Simulation summary

δ-Al3Pd2 was studied in HSE06 (remark: without LO-TO splitting), where its highest phonon wavenumber at q = 0 (without LO–TO splitting) equals 334 cm^-1. AuBa2Cu (space group P6_3/mmc) was studied in PBEsol (remark: without LO-TO splitting), where its highest phonon wavenumber at q = 0 (without LO–TO splitting) equals 148 cm^-1. C54 TiGe2 (space group Fddd) (+0.5% biaxial strain in the (001) plane) was studied in PET-MAD-S 1.6 (machine-learned potential) (remark: without LO-TO splitting), where its highest phonon wavenumber at q = 0 (without LO–TO splitting) equals 309 cm^-1. Within PBEsol, AcCsSeTe (space group R3m) (-0.5% uniaxial strain along [11-20]) (remark: without LO-TO splitting) is found to have a highest phonon wavenumber at q = 0 (without LO–TO splitting) of 131 cm^-1.